Computed values

| compound | space group | system | functional | density of electronic states g(E) within roughly 0.4 eV on either side of the Fermi level [states/eV per atom] |
|---|---|---|---|---|
| Al1 Ir1 La1 | Pnma | neutral aluminum on the lanthanum site (Al_La), supercell of 24 atoms | HSE06 hybrid DFT | 0.438 |
| Sc2 Si1 Zn3 | Fmmm | neutral silicon vacancy (V_Si), supercell of 36 atoms | HSE06 hybrid DFT | 0.445 |